Simulation summary

Formula	Case	Method	Remark	ΔE$_{seg}$(Ba) relative to the central layer, negative favors segregation [eV per Ba]
cubic MgO (100) slab model (rock salt, Fm-3m, 7 cation layers, no substrate)	bare 3×3 supercell of 79 Å² with 1 Ba substituting for Mg, dopants in cation layer 2 from the surface	PBEsol on r²SCAN+rVV10 geometries	the same calculation in r2SCAN+rVV10 missed its lab check	-0.375